Simulation summary

[PBEsol] P2S4SrY5 (P-3m1): density = 4.59 g cm⁻³, formation energy ΔEcp relative to the most competing phases = 12 meV/atom, total density of states (TDOS) at EF = 0.32 per eV per atom
[r2SCAN+rVV10] LaTe2 (P4/nmm): density = 6.86 g cm⁻³, formation energy ΔEcp relative to the most competing phases = -7 meV/atom, cohesive energy (E_coh) = 4.72 eV/atom, total density of states (TDOS) at EF = 0.189 per eV per atom; vs experiment: density = 6.82 g/cm³ (Fe2As structure)
[r2SCAN+rVV10] AlS2SeY (Pnma): density = 4.26 g cm⁻³, formation energy ΔEcp relative to the most competing phases = 59 meV/atom, cohesive energy (E_coh) = 5.10 eV/atom
[r²SCAN] iron palladium (I41/amd): density = 9.79 g cm⁻³, formation energy ΔEcp relative to the most competing phases = 53 meV/atom, cohesive energy (E_coh) = 4.44 eV/atom, total density of states (TDOS) at EF = 0.99 per eV per atom